Computed values

r2SCAN run on monoclinic actinium indium chromium sulfide Ac2InCrS6 (P2_1/c, No. 14) finished: nearest neighbours (Cr–S) = 2.42 Å, nearest neighbours (In–S) = 2.58 Å, nearest neighbours (Ac–S) = 2.98 Å
r2SCAN+rVV10 run on BaCaCdSb2 (Cmc21) finished: energy above hull = 0.0 meV/atom, cohesive energy = 3.34 eV/atom, density = 5.40 g/cm³, formation energy with spin-orbit coupling = -1.069 eV/atom